Computed values

| Formula | Space group | System | Functional | Result |
|---|---|---|---|---|
| Ni3AgSn2Sb | Cm | at 12 GPa | DFT-PBEsol | DOS within ~0.2 eV of E_F 0.410 states/eV per atom |
| Mo2O6TiV | R3 | +2% axial strain in the [0001] direction | DFT-PBEsol | DOS within ~0.2 eV of E_F 0.548 states/eV per atom; largest local magnetic moment (spin contribution) 0.910 μB |
| Co3Pd2Si5 | P4/mmm | at the lattice parameters of Co3Ni2Si5 | mBEEF | DOS within ~0.2 eV of E_F 0.552 states/eV per atom |
| AgAsCu2Se4 | P-42m | - | AM05 | DOS within ~0.2 eV of E_F 0.637 states/eV per atom |